Relaxed structures from a DFT study of these cases:
- a 2-atom Re cluster on monolayer 1T-HfS2
- a single Re adatom on monolayer 1T-HfS2
- a 3-atom Re cluster on monolayer 1T-HfS2
- a 4-atom Re cluster on monolayer 1T-HfS2
- a 5-atom Re cluster on monolayer 1T-HfS2
- a 6-atom Re cluster on monolayer 1T-HfS2

They can include metastable forms and reference structures, such as a clean host or a free molecule. Learned potentials proposed many of the starting structures, and made any amorphous part.

A slab (Hf16Re5S32, net moment 2.9 μB), relaxed in rev-vdW-DF2:
53
Lattice="14.5171 0 0 7.2586 12.5722 0 0 0 21.3752" pbc="T T F"
S 14.491 2.044 1.787
S 3.696 2.095 1.917
S 10.753 2.056 1.855
S 16.279 11.543 1.919
S 19.94 11.464 1.897
S 7.274 2.102 1.968
S 9.081 5.262 2.022
S 12.786 5.334 2.016
S 16.358 5.319 2.047
S 18.127 8.33 2.047
S 7.256 8.365 2.012
S 10.911 8.37 2.006
S 9.091 11.499 1.955
S 12.736 11.513 1.95
S 5.388 5.276 2.097
S 14.528 8.288 2.138
Hf 16.305 3.109 3.147
Hf 12.588 3.122 3.173
Hf 10.888 0.006 3.344
Hf 21.711 12.539 3.299
Hf 5.529 3.134 3.401
Hf 10.925 6.269 3.405
Hf 12.724 9.49 3.39
Hf 16.337 9.521 3.353
Hf 10.904 12.555 3.366
Hf 7.277 0.047 3.476
Hf 9.102 3.166 3.458
Hf 7.252 6.295 3.501
Hf 5.436 9.416 3.461
Hf 9.074 9.412 3.457
Hf 18.085 6.302 3.59
Hf 14.623 6.225 3.758
S 14.367 3.79 4.712
S 1.81 0.997 4.835
S 12.684 1.054 4.751
S 18.168 10.557 4.847
S 5.423 1.045 4.872
S 9.109 1.037 4.875
S 7.26 4.187 4.913
S 9.108 7.338 4.908
S 7.256 10.525 4.855
S 10.896 10.505 4.867
S 14.506 10.509 4.893
S 10.856 4.139 4.96
S 5.478 7.369 4.968
S 3.712 4.052 5.055
S 12.549 7.43 5.116
S 16.497 7.73 5.154
Re 12.9 5.092 5.781
Re 16.153 3.172 5.95
Re 16.689 5.589 6.151
Re 14.546 6.864 6.404
Re 14.763 4.684 7.405

A slab (Hf16Re6S32, net moment 2 μB), relaxed in r2SCAN+rVV10:
54
Lattice="14.534 0 0 7.267 12.5868 0 0 0 21.4" pbc="T T F"
S 7.019 1.955 1.71
S 11.027 2.079 1.903
S 5.441 5.265 1.93
S 12.808 5.297 1.935
S 9.13 5.364 1.903
S 16.364 11.52 1.93
S 3.545 2.032 1.999
S 16.384 5.274 1.985
S 14.576 8.405 1.985
S 18.25 8.439 2.048
S 12.616 11.494 1.999
S 14.513 2.063 2.128
S 10.86 8.391 2.128
S 7.329 8.455 2.158
S 9.018 11.5 2.204
S 20.07 11.559 2.157
Hf 8.899 3.04 2.804
Hf 5.369 3.128 3.345
Hf 14.477 12.526 3.344
Hf 10.838 0.006 3.353
Hf 16.335 3.188 3.417
Hf 7.241 6.236 3.353
Hf 18.158 6.308 3.419
Hf 12.745 9.406 3.417
Hf 16.359 9.425 3.419
Hf 12.762 3.327 3.52
Hf 11.08 6.242 3.52
Hf 14.54 6.297 3.501
Hf 10.873 12.571 3.545
Hf 5.469 9.451 3.6
Hf 14.544 0.045 3.658
Hf 9.128 9.426 3.659
S 10.521 3.977 4.422
S 9.007 1.155 4.636
S 7.321 4.076 4.636
S 5.494 1.074 4.834
S 3.692 4.2 4.847
S 14.567 10.538 4.847
S 5.489 7.269 4.897
S 16.404 7.373 4.901
S 18.124 10.559 4.897
S 1.855 1.103 4.995
S 14.732 4.243 4.965
S 12.858 7.49 4.965
S 10.966 10.495 4.995
S 12.585 1.149 5.051
S 9.104 7.177 5.051
S 7.267 10.489 5.07
Re 12.816 5.301 5.88
Re 11.556 3.017 6.325
Re 10.208 5.353 6.325
Re 13.013 3.971 7.955
Re 11.762 6.137 7.955
Re 10.626 4.037 8.343

A slab (Hf16Re6S32), relaxed in r2SCAN+rVV10:
54
Lattice="14.534 0 0 7.267 12.5868 0 0 0 21.4" pbc="T T F"
S 16.227 5.034 1.594
S 7.346 2.076 1.798
S 5.675 5.148 1.758
S 3.638 2.017 1.9
S 11.137 2.025 1.935
S 12.858 5.111 1.896
S 10.839 8.388 1.889
S 14.583 8.416 1.918
S 18.126 8.477 1.866
S 12.675 11.518 1.877
S 16.41 11.454 1.947
S 9.053 5.221 1.956
S 14.589 1.997 2.087
S 9.011 11.507 2.061
S 7.157 8.328 2.165
S 20.069 11.386 2.153
Hf 3.567 6.177 2.771
Hf 9.273 3.022 3.178
Hf 5.491 3.081 3.167
Hf 11.04 6.191 3.153
Hf 1.907 3.24 3.341
Hf 14.631 6.362 3.295
Hf 12.722 9.453 3.321
Hf 14.574 12.534 3.253
Hf 9.067 9.403 3.356
Hf 18.197 12.456 3.374
Hf 10.904 12.574 3.429
Hf 12.844 3.12 3.503
Hf 7.202 6.233 3.498
Hf 16.358 9.32 3.514
Hf 21.773 12.557 3.574
Hf 19.777 9.206 3.686
S 9.097 1.042 4.717
S 5.496 1.054 4.722
S 10.935 4.178 4.741
S 12.7 7.287 4.68
S 7.411 3.793 4.806
S 3.858 4.219 4.81
S 9.369 7.296 4.766
S 10.898 10.437 4.814
S 14.415 10.594 4.77
S 1.888 1.096 4.859
S 12.725 1.054 4.939
S 14.771 4.338 4.909
Re 16.769 6.001 5.029
S 18.021 10.635 4.98
S 7.207 10.292 5.09
Re 4.827 6.412 5.264
S 15.603 7.925 5.562
Re 17.919 8.319 5.695
Re 6.895 5.566 6.139
Re 6.234 8.324 6.22
Re 8.235 7.279 6.791
S 19.177 8.98 7.602

A slab (Hf16Re6S32), relaxed in r2SCAN+rVV10:
54
Lattice="14.534 0 0 7.267 12.5868 0 0 0 21.4" pbc="T T F"
S 3.406 1.951 1.693
S 5.506 5.351 1.84
S 14.439 2.043 1.949
S 7.446 2.076 1.943
S 16.313 5.265 1.881
S 18.157 8.492 1.938
S 12.732 11.486 1.947
S 14.555 8.426 2.019
S 9 11.456 1.988
S 12.698 5.272 2.06
S 10.893 8.331 2.118
S 16.403 11.586 2.088
S 19.942 11.592 2.058
S 10.84 2.141 2.216
S 9.161 5.208 2.202
S 7.286 8.306 2.164
Hf 5.324 3.032 2.75
Hf 3.656 6.323 3.193
Hf 16.243 3.125 3.262
Hf 10.862 12.531 3.325
Hf 7.204 -0.001 3.36
Hf 14.554 6.316 3.422
Hf 19.97 9.497 3.41
Hf 12.735 3.181 3.456
Hf 12.717 9.403 3.479
Hf 9.085 9.452 3.483
Hf 16.352 9.464 3.503
Hf 21.78 12.578 3.506
Hf 10.907 0.056 3.573
Hf 10.899 6.255 3.618
Hf 7.387 6.247 3.701
Hf 9.152 3.247 3.867
S 6.822 3.939 4.421
S 5.36 1.151 4.622
S 3.655 4.144 4.617
S 1.855 1.093 4.79
S 14.664 4.199 4.84
S 16.435 7.299 4.83
S 5.283 7.396 4.863
S 12.827 7.379 4.948
S 7.246 10.487 4.928
S 14.523 10.536 4.886
S 18.182 10.469 4.943
S 10.922 10.561 4.875
S 12.769 1.055 4.968
S 9.039 0.945 5.111
S 11.325 4.252 5.137
S 9.245 7.491 5.19
Re 9.447 5.023 6.251
Re 7.407 6.528 6.44
Re 8.709 2.885 6.617
Re 6.771 4.282 6.643
Re 4.441 4.388 6.922
Re 5.049 6.533 7.115

A slab (Hf16Re6S32, net moment 1.9 μB), relaxed in r2SCAN+rVV10:
54
Lattice="14.534 0 0 7.267 12.5868 0 0 0 21.4" pbc="T T F"
S 10.9 1.967 1.745
S 8.97 5.31 1.745
S 12.831 5.31 1.743
S 7.062 1.979 1.899
S 14.741 1.979 1.899
S 10.901 8.63 1.899
S 3.634 2.056 2.131
S 5.41 5.214 2.095
S 16.393 5.213 2.092
S 7.272 8.442 2.096
S 14.528 8.443 2.093
S 18.168 8.391 2.143
S 16.304 11.518 2.095
S 20.031 11.517 2.096
S 9.12 11.559 2.131
S 12.681 11.559 2.131
Hf 8.957 3.074 2.958
Hf 12.844 3.073 2.955
Hf 10.9 6.44 2.955
Hf 7.245 6.307 3.408
Hf 14.555 6.305 3.404
Hf 18.168 12.561 3.409
Hf 3.634 0 3.645
Hf 1.85 3.116 3.55
Hf 5.417 3.116 3.551
Hf 3.632 6.287 3.572
Hf 5.456 9.443 3.576
Hf 16.344 9.442 3.573
Hf 9.094 9.485 3.552
Hf 12.707 9.484 3.551
Hf 7.311 12.573 3.552
Hf 14.491 12.573 3.551
S 10.903 4.197 4.212
S 9.132 1.238 4.815
S 12.669 1.238 4.816
S 7.455 4.143 4.815
S 14.347 4.143 4.812
S 9.224 7.206 4.815
S 12.578 7.206 4.813
S 1.778 1.071 5.045
S 5.489 1.071 5.044
S 3.633 4.178 5.013
S 5.512 7.305 4.97
S 16.287 7.305 4.968
S 10.901 10.444 5.045
S 7.282 10.497 5.015
S 14.519 10.498 5.014
S 18.166 10.561 4.97
Re 9.606 3.448 6.061
Re 12.198 3.449 6.066
Re 10.904 5.692 6.066
Re 10.898 2.788 8.014
Re 9.681 4.896 8.014
Re 12.122 4.901 8.017

A slab (Hf16Re6S32), relaxed in r2SCAN+rVV10:
54
Lattice="14.534 0 0 7.267 12.5868 0 0 0 21.4" pbc="T T F"
S 16.231 5.036 1.609
S 7.334 2.079 1.804
S 5.659 5.15 1.779
S 3.638 2.024 1.9
S 11.14 2.023 1.926
S 12.858 5.109 1.892
S 10.839 8.382 1.874
S 14.586 8.412 1.914
S 18.134 8.476 1.869
S 12.672 11.519 1.868
S 16.415 11.454 1.934
S 9.043 5.22 1.961
S 14.596 1.992 2.095
S 9.004 11.514 2.058
S 7.149 8.316 2.174
S 20.071 11.384 2.156
Hf 18.095 6.19 2.791
Hf 11.035 6.188 3.149
Hf 9.277 3.018 3.167
Hf 5.489 3.091 3.18
Hf 14.581 12.528 3.236
Hf 14.627 6.357 3.286
Hf 9.073 9.409 3.338
Hf 12.725 9.45 3.31
Hf 1.916 3.226 3.354
Hf 18.195 12.456 3.371
Hf 10.911 12.575 3.428
Hf 12.849 3.117 3.498
Hf 7.202 6.235 3.521
Hf 16.361 9.319 3.518
Hf 21.77 12.549 3.586
Hf 19.78 9.215 3.698
S 5.497 1.049 4.72
S 9.095 1.04 4.705
S 10.939 4.177 4.736
S 12.694 7.291 4.672
S 7.426 3.778 4.818
S 9.365 7.301 4.757
S 10.901 10.435 4.801
S 14.409 10.597 4.764
S 1.895 1.092 4.866
S 12.722 1.054 4.941
S 3.844 4.192 4.863
S 14.767 4.346 4.903
Re 16.765 5.998 5.041
S 18.016 10.642 4.978
S 7.227 10.278 5.086
Re 4.815 6.394 5.29
S 15.598 7.929 5.556
Re 17.915 8.315 5.672
Re 6.891 5.541 6.15
Re 6.215 8.284 6.223
Re 8.232 7.254 6.78
S 19.174 9.041 7.574

A slab (Hf16Re6S32), relaxed in PBEsol:
54
Lattice="14.3895 0 0 7.1948 12.4617 0 0 0 21.1873" pbc="T T F"
S 3.363 1.93 1.647
S 16.163 5.23 1.85
S 5.472 5.305 1.822
S 14.285 2.034 1.888
S 7.392 2.078 1.928
S 17.975 8.416 1.916
S 8.899 11.351 1.912
S 12.618 11.373 1.901
S 12.58 5.227 2.024
S 14.424 8.346 1.988
S 19.731 11.475 2.015
S 9.077 5.15 2.121
S 7.199 8.204 2.119
S 10.791 8.236 2.054
S 16.241 11.469 2.06
S 10.745 2.117 2.162
Hf 5.26 3.004 2.737
Hf 16.075 3.093 3.219
Hf 3.62 6.272 3.187
Hf 10.751 12.407 3.269
Hf 14.328 12.453 3.345
Hf 12.617 3.156 3.434
Hf 14.413 6.258 3.399
Hf 12.582 9.307 3.436
Hf 8.995 9.373 3.398
Hf 19.775 9.411 3.392
Hf 14.362 0.001 3.456
Hf 10.796 0.059 3.549
Hf 16.193 9.372 3.493
Hf 7.301 6.135 3.619
Hf 10.794 6.185 3.584
Hf 9.067 3.208 3.777
S 6.755 3.843 4.428
S 5.289 1.13 4.6
S 3.618 4.102 4.594
S 1.837 1.083 4.748
S 14.519 4.159 4.822
S 16.293 7.219 4.833
S 10.796 10.448 4.83
S 12.65 1.045 4.943
S 5.257 7.325 4.884
S 12.691 7.305 4.924
S 7.192 10.391 4.884
S 14.368 10.434 4.872
S 18.007 10.373 4.935
S 8.946 0.952 5.088
S 11.204 4.209 5.12
S 9.109 7.426 5.137
Re 9.333 5.069 6.139
Re 7.23 6.527 6.341
Re 8.657 2.909 6.545
Re 6.692 4.259 6.634
Re 4.356 4.304 6.867
Re 4.89 6.44 7.09

A slab (Hf16Re6S32), relaxed in rev-vdW-DF2:
54
Lattice="14.5171 0 0 7.2586 12.5722 0 0 0 21.3752" pbc="T T F"
S 3.402 1.943 1.682
S 5.523 5.345 1.83
S 16.284 5.255 1.844
S 14.43 2.039 1.922
S 18.131 8.501 1.911
S 12.717 11.478 1.934
S 7.448 2.092 1.955
S 12.681 5.268 2.034
S 14.533 8.425 1.992
S 8.986 11.448 1.969
S 19.919 11.576 2.044
S 10.879 8.315 2.097
S 16.381 11.58 2.074
S 10.827 2.138 2.198
S 9.149 5.191 2.195
S 7.276 8.281 2.162
Hf 5.309 3.036 2.756
Hf 18.162 6.318 3.158
Hf 16.224 3.128 3.262
Hf 10.852 12.522 3.328
Hf 12.732 3.177 3.437
Hf 14.538 6.312 3.401
Hf 19.941 9.485 3.415
Hf 14.451 12.567 3.366
Hf 12.696 9.389 3.473
Hf 9.074 9.459 3.461
Hf 16.328 9.451 3.495
Hf 21.749 12.57 3.513
Hf 10.893 0.054 3.571
Hf 10.896 6.242 3.618
Hf 7.378 6.229 3.707
Hf 9.153 3.234 3.866
S 6.818 3.916 4.447
S 5.348 1.15 4.642
S 3.656 4.168 4.625
S 1.853 1.099 4.801
S 14.646 4.202 4.846
S 16.417 7.287 4.823
S 5.251 7.362 4.858
S 7.239 10.474 4.936
S 10.902 10.543 4.886
S 14.502 10.522 4.897
S 12.754 1.056 4.978
S 12.818 7.369 4.954
S 18.157 10.452 4.955
S 9.029 0.935 5.125
S 11.33 4.241 5.145
S 9.243 7.48 5.201
Re 9.466 5.013 6.275
Re 7.41 6.529 6.466
Re 8.717 2.874 6.649
Re 6.765 4.277 6.68
Re 4.43 4.423 6.945
Re 5.047 6.559 7.133

A slab (Hf16Re6S32, net moment 0.5 μB), relaxed in PBEsol:
54
Lattice="14.3895 0 0 7.1948 12.4617 0 0 0 21.1873" pbc="T T F"
S 10.791 1.939 1.701
S 8.875 5.261 1.705
S 12.711 5.262 1.699
S 6.963 1.945 1.843
S 14.622 1.942 1.846
S 10.79 8.574 1.844
S 3.597 2.027 2.081
S 5.351 5.16 2.057
S 16.234 5.16 2.056
S 17.987 8.308 2.112
S 7.2 8.363 2.057
S 14.384 8.363 2.056
S 9.036 11.448 2.081
S 12.546 11.449 2.08
S 16.138 11.4 2.056
S 19.836 11.4 2.056
Hf 8.844 3.028 2.898
Hf 12.74 3.03 2.892
Hf 10.794 6.403 2.897
Hf 7.166 6.248 3.375
Hf 14.418 6.246 3.374
Hf 17.988 12.429 3.374
Hf 1.845 3.075 3.518
Hf 5.349 3.074 3.518
Hf 9.006 9.407 3.518
Hf 12.579 9.407 3.515
Hf 16.181 9.351 3.55
Hf 7.253 12.442 3.519
Hf 14.33 12.442 3.515
Hf 3.597 0 3.626
Hf 3.597 6.222 3.55
Hf 5.404 9.351 3.55
S 10.796 4.152 4.129
S 9.037 1.242 4.789
S 12.546 1.245 4.789
S 7.393 4.091 4.79
S 14.188 4.09 4.788
S 9.147 7.129 4.79
S 12.436 7.129 4.789
S 1.762 1.06 5.031
S 5.435 1.06 5.03
S 3.598 4.13 5
S 5.465 7.23 4.957
S 16.118 7.229 4.955
S 10.793 10.341 5.03
S 7.215 10.396 5.001
S 14.369 10.397 4.998
S 17.987 10.465 4.956
Re 9.501 3.403 5.982
Re 12.084 3.408 5.997
Re 10.797 5.647 5.984
Re 10.782 2.756 7.943
Re 9.58 4.851 7.933
Re 11.997 4.859 7.945

A slab (Hf16Re6S32, net moment 0.8 μB), relaxed in rev-vdW-DF2:
54
Lattice="14.5171 0 0 7.2586 12.5722 0 0 0 21.3752" pbc="T T F"
S 10.887 1.959 1.723
S 8.955 5.306 1.724
S 12.821 5.307 1.722
S 7.037 1.967 1.87
S 14.74 1.967 1.871
S 10.887 8.638 1.871
S 3.629 2.048 2.108
S 5.398 5.208 2.083
S 16.377 5.208 2.083
S 7.262 8.436 2.083
S 14.514 8.436 2.083
S 18.146 8.381 2.142
S 9.114 11.548 2.108
S 12.661 11.548 2.108
S 16.282 11.5 2.083
S 20.01 11.5 2.083
Hf 8.93 3.06 2.927
Hf 12.846 3.06 2.925
Hf 10.888 6.452 2.925
Hf 7.232 6.302 3.404
Hf 14.543 6.301 3.404
Hf 18.147 12.541 3.404
Hf 1.86 3.103 3.547
Hf 5.399 3.103 3.547
Hf 9.085 9.489 3.548
Hf 12.69 9.488 3.547
Hf 7.316 12.553 3.548
Hf 14.46 12.553 3.547
Hf 3.629 6.277 3.583
Hf 5.452 9.434 3.583
Hf 16.324 9.433 3.583
Hf 3.629 0 3.654
S 10.89 4.191 4.178
S 9.118 1.248 4.819
S 12.657 1.249 4.818
S 7.455 4.129 4.819
S 14.32 4.129 4.818
S 9.225 7.194 4.819
S 12.55 7.194 4.818
S 3.629 4.167 5.035
S 5.514 7.293 4.992
S 16.261 7.293 4.992
S 7.279 10.489 5.035
S 14.496 10.489 5.035
S 18.146 10.558 4.992
S 1.776 1.07 5.064
S 5.483 1.07 5.064
S 10.888 10.432 5.064
Re 9.59 3.441 6.066
Re 12.185 3.443 6.074
Re 10.89 5.688 6.072
Re 10.883 2.78 8.026
Re 9.664 4.892 8.025
Re 12.108 4.896 8.03
